Computed values

According to r2SCAN meta-GGA, alpha-NaFeO2-type SrHfN2(21-34) (SrHfN2-terminated, with SrHfN2 beneath, from the bulk band edges) has an ionisation energy of 2.92 eV.
According to HSE06 hybrid DFT, orthorhombic CdGeAsP(110) [No. 24] (P-terminated, with CdGe beneath, from the bulk band edges) has an ionisation energy of 5.37 eV.
According to HSE06 hybrid DFT, monoclinic Sr2MnMoO6(10-1) (O-terminated, with O and O beneath, from the bulk band edges) has an ionisation energy of 5.70 eV.
According to r2SCAN+U, orthorhombic Li2CoSiO4(100) [No. 33] (LiCoO2-terminated, with SiO beneath, from the bulk band edges) has an ionisation energy of 5.65 eV.
According to HSE06 hybrid DFT, rhombohedral CaZrO3(10-11) [No. 167] (O-terminated, with Zr beneath, from the bulk band edges) has an ionisation energy of 7.61 eV.
At the HSE06 hybrid DFT level, α-CsB5O8(001) (terminated by half a layer of O, with 2 O, half a layer of B, B, half a layer of B, half a layer of O and O beneath, from the bulk band edges) shows an ionisation energy of 9.67 eV.
According to HSE06 hybrid DFT, the (110) surface of Dy2O3 [Ia-3] (ending in Dy over Dy2O6, Dy, DyO2, O, 2 Dy, O, DyO2 and Dy3O6, from the bulk band edges) (remark: 4f levels left out) has an ionisation energy of 5.78 eV.
According to HSE06 hybrid DFT, tetragonal Sr5Bi2O2(102) [No. 123] (terminated by half a layer of Sr, with Sr and Sr beneath, from the bulk band edges) has an ionisation energy of 2.22 eV.
At the HSE06 hybrid DFT level, orthorhombic Ba2ZnS3(100) [No. 62] (Zn-terminated, with S beneath, from the bulk band edges) shows an ionisation energy of 5.47 eV.
At the r2SCAN meta-GGA level, monoclinic Ca2MgSi2O7(10-1) [No. 14] (terminated by half a layer of O, with Ca, half a layer of O and Mg beneath, from the bulk band edges) shows an ionisation energy of 5.83 eV.
At the r2SCAN+U level, the (100) surface of AlWO4 [Cmmm] (ending in O over AlWO2, from the bulk band edges) shows an ionisation energy of 7.81 eV.
At the HSE06 hybrid DFT level, cubic ordered CdTe0.75Se0.25(110) [No. 215] (Cd2TeSe-terminated, with Cd beneath, from the bulk band edges) shows an ionisation energy of 5.80 eV.